Computed values

## near-interface oxygen vacancy in a-HfO2/a-In3GaZn2O8, 2.9 Å into the amorphous In3GaZn2O8 from interface 1, total charge +2, reaction: H in the O vacancy + H on a nearby anion → the vacancy + H2
HISS + transition-state theory with a kT/h prefactor results
remark: one path at one site in one model; not checked against measurements
log10 of the zero-point-corrected forward rate per second (at 125 °C): 3.0
log10 of the zero-point-corrected forward rate per second (at 400 °C): 7.3
log10 of the zero-point-corrected reverse rate per second (at 125 °C): 6.7
log10 of the zero-point-corrected reverse rate per second (at 400 °C): 9.5

## H interstitial in an amorphous Ga-Zn mixed oxide (Ga:Zn = 1:1 by moles of metal), number of atoms: 162, sample index: 3
HSE06 + transition-state theory with r2SCAN prefactors results
remark: a learned potential made the glass; the activation energy is too high, to judge by measurements; the highest saddle's energy is only estimated
activation energy of the defect's diffusivity (charge +1, 100 to 400 °C): 1.33 eV
log10 of the diffusivity's Arrhenius prefactor in cm²/s (charge +1, 100 to 400 °C): -0.3

## atomic Br on the Si-terminated WSi2(112) surface (tetragonal phase)
rev-vdW-DF2 results
zero-point energy change on adsorption: 0.02 eV
net Bader charge on the adsorbate: -0.64 e
work function change on adsorption (one adsorbate per 1.24 nm²): 0.23 eV
highest harmonic wavenumber of the adsorbate: 188 cm-1

## Mo3Si (Pm-3n), (211) surface, outer planes as cut: Mo2/Mo2/Mo2Si2/Mo2 at depths of 0.0/1.0/1.5/2.0 Å
RPBE//rev-vdW-DF2 results
remark: not checked against measurements
work function: 3.58 eV

## Hf dopant on the Al sublattice at the (10-10)-plane 180° domain wall in wurtzite AlN, zigzag IDB* held planar during migration, -2% biaxial strain normal to the polar axis, one defect in charge state +1 per 92 Å² of boundary
HSE06 on r2SCAN+rVV10 geometries results
remark: not checked against measurements
barrier for the same area of wall without the defect: 3.769 eV

## clean Si-Co-Si trilayer-terminated CoSi2(111), N atom (bonded to 2 C and Hf, and to Si of the surface; one of 3 alike) of intact adsorbed HfCp(NMe2)3, adsorption density 0.91 nm⁻²
PBEsol ΔSCF on r2SCAN+rVV10 geometries results
remark: not checked against measurements
core-level N 1s binding-energy shift (relative to N bonded to 2 C and Hf in gaseous HfCp(NMe2)3, after adding the adsorbate-free surface's work function): 1.56 eV

## amorphous oxide with a metal composition of In:Ga:Zn = 3:1:2, O atom (bonded to 4 In; 2.83 Å from the defect) at an O vacancy holding one H (charge +1; as H on metal; the missing O was bonded to 4 In; nearest metals In at 2.1 Å, In at 2.3 Å, In at 2.3 Å, In at 2.5 Å and Ga at 3.5 Å)
DFT (r2SCAN) results
remark: such values missed their lab check; a learned potential made the glass
quadrupole coupling C_Q of ¹⁷O: -1.74 MHz
field-gradient asymmetry η: 0.75

## α-Al2O3 (R-3c), Si on Al's site next to interstitial H, charge -1, spin 1/2, about C3 symmetry, nucleus: Si with 1 H at 1.41 Å and 3 O at 1.80 Å, part of the defect and with the most spin
DD-PBE0 on HSE06 geometries results
net spin on the atom (in its Voronoi cell): 0.559 electrons